First-principles data

r2SCAN+rVV10 predicts that monoclinic Bi2MgS4 (C2/m, no. 12) has a magnetic moment of 0.00 μB per atom. r2SCAN+rVV10 gives monoclinic Cs3GaSe3 (P21/c, no. 14) a magnetic moment of 0.00 μB per atom.